First-principles data

1. CdZnPb2As4 in I-4: Boltzmann equation in r2SCAN+rVV10 (remark: without scattering by electrons; metallic, and in good metals electrons carry most of the heat; the lattice part leaves out scattering by electrons, so may be too high) ratio of the best direction's lattice thermal conductivity to the worst's at 300 K by the Boltzmann equation in r2SCAN 1.10, lattice thermal conductivity in its worst direction at 300 K by the Boltzmann equation in r2SCAN 7.39 W/(m K), mean lattice thermal conductivity in r2SCAN with dispersion forces at 300 K 7.89 W/(m K)
2. Sr2Sc2Sn2O in I4/mmm: Boltzmann equation in r2SCAN (remark: without scattering by electrons; metallic, and in good metals electrons carry most of the heat; the lattice part leaves out scattering by electrons, so may be too high) ratio of the best direction's lattice thermal conductivity to the worst's at 300 K by the Boltzmann equation in r2SCAN 3.24, lattice thermal conductivity in its worst direction at 300 K by the Boltzmann equation in r2SCAN 1.87 W/(m K), mean lattice thermal conductivity in r2SCAN at 300 K 4.6 W/(m K)
3. Ag2BiO3 in Pnn2: HSE06, with r2SCAN's spin-orbit correction computed band gap in the photodiode 1.53 eV
4. As3Ge2Mg2P in C2: DFT-r2SCAN density-of-states mass of the electrons 0.21 mₑ, density-of-states mass of the holes 0.41 mₑ, electrons' least distance to the next band, among the states near their edge 0.05 eV, electron mass in the lightest direction 0.20 mₑ, electron mass in the heaviest direction 0.23 mₑ, distance from the electrons' edge to the other spin's 0.00 eV
5. Heusler Co2MnSn: DFT-PBEsol phonon-limited resistivity at 300 K along the best direction 8.07 μΩ cm, mean spin polarisation of a current that phonons alone scatter 75 %, size of the mean spin polarisation of a current that phonons alone scatter 75 %, largest spin polarisation along any direction of a current that phonons alone scatter 75 %
6. δ-NTi, double counting: following, bands: r2scan, kelvin: 600, wavelength: 633: r2SCAN+DMFT at 600 K with no U on the anions, paramagnetic, from the conductivity under 0.5 eV plasma energy of the conductivity under 0.5 eV by DMFT 7.24 eV
7. rammelsbergite (As2Ni): DFT-r2SCAN energy of formation -0.28 eV/atom
8. La3TeS2 in P-3m1: r2SCAN+rVV10 energy of formation -2.24 eV/atom
9. KTbTe4(111) in P4/nbm: DFT-r2SCAN surface energy 0.40 J/m2
10. Sr2P2Se6 in P21/c: DFT-r2SCAN shear modulus 15 GPa, Young's modulus 38 GPa
11. CrLaO6Te(10-12) in P-31c: DFT-r2SCAN ionization energy 4.80 eV
12. InSiS3 in P-31m: TASK computed excess of the least direct gap over the band gap in TASK 0.42 eV
13. Cu2Ga2STe3 in C2: derived from AMSET without the carriers' screening of phonons (r2SCAN's bands fitted to HSE06's, with spin-orbit coupling), and from the phonons' Boltzmann equation (r2SCAN) peak figure of merit with holes at 600 K for the lattice scaled from 300 K 0.34
14. In2S4Te in I4/m: Boltzmann equation in r2SCAN+rVV10 share of the lattice thermal conductivity that is tunnelling between modes at 300 K by the Boltzmann equation in r2SCAN 2.73 %, ratio of the best direction's lattice thermal conductivity to the worst's at 300 K by the Boltzmann equation in r2SCAN 1.14, lattice thermal conductivity in its worst direction at 300 K by the Boltzmann equation in r2SCAN 3.97 W/(m K), mean width of the phonons, as a share of their frequency, at 300 K by the Boltzmann equation in r2SCAN 2.89 %, mean lattice thermal conductivity in r2SCAN with dispersion forces at 300 K 4.16 W/(m K)
15. Li5Sn2 in R-3m: Meep, on r2SCAN+rVV10 wire-grid extinction ratio at 248 nm 20.2 dB, wire-grid transmittance at 248 nm 51 %
16. RhTe2Tl in P-3m1: r2SCAN, intrinsic part, bands filled at 300 K spin Hall conductivity in r2SCAN with the spin along its own flow 49 ħ/e S/cm, spin Hall conductivity in r2SCAN 11 ħ/e S/cm
17. BaCuLaTe3 in Pnma: DFT-r2SCAN net moment 0.00 μB/atom
18. ZrTi3N in Cmcm: r2SCAN, from the optical spectrum plasma energy of the free electrons 2.53 eV
19. NYZr in P-6m2: DFT-r2SCAN redness a* less yellowness b* -3.1
20. Cs2PtS2 in Immm: derived from AMSET without the carriers' screening of phonons (r2SCAN's bands fitted to HSE06's, with spin-orbit coupling), and from the phonons' Boltzmann equation (r2SCAN+rVV10) peak figure of merit with electrons at 600 K for the lattice scaled from 300 K 0.26
21. GeNSr in R-3m: r2SCAN+rVV10 bulk modulus 62 GPa
22. BeCdSb4Sn2 in I-42m: Boltzmann equation in r2SCAN+rVV10 (remark: without scattering by electrons) ratio of the lattice thermal conductivity in r2SCAN with dispersion forces at 300 K in the best direction to that in the worst 1.16, lattice thermal conductivity in r2SCAN with dispersion forces at 300 K in the worst direction 9.63 W/(m K), mean lattice thermal conductivity at 300 K by the Boltzmann equation in r2SCAN 10.66 W/(m K)
23. MgNi2O5(041) in Cmcm: DFT-r2SCAN surface energy 0.55 J/m2
24. Cu2KSe4Ta in Ama2: DFT-r2SCAN shear modulus 10 GPa, Young's modulus 26 GPa